DFT-r2SCAN run on Ta2O5 in Cmmm, +3% shear strain between [001] and [100] finished: lowest optical phonon at the zone centre (negative if imaginary) = -33.63 cm⁻¹, mean electronic relative permittivity = 4.889, long-wavelength refractive index (mean over directions) = 2.211 [lab value: unstrained Ta2O5 (phase not stated): electronic permittivity = 4.84 (refractive index squared), refractive index = 2.24 (single crystal, at 514.5 nm)]